Calculated properties

OsSi2 [#12] / hybrid DFT (HSE06) / calculated least direct gap: 1.08 eV
SnSe [Cmc21] / hybrid DFT (HSE06) / calculated least direct gap: 1.10 eV [experiment: SnSe (orthorhombic, Pnma): smallest direct gap = 1.2 eV (300 K)]
Sr3MgTiN4 [#52] / hybrid DFT (HSE06) / calculated least direct gap: 2.80 eV
SrPb2Sb2 [#164] / hybrid DFT (HSE06) / calculated least direct gap: 0.15 eV / density: 6.73 g/cm³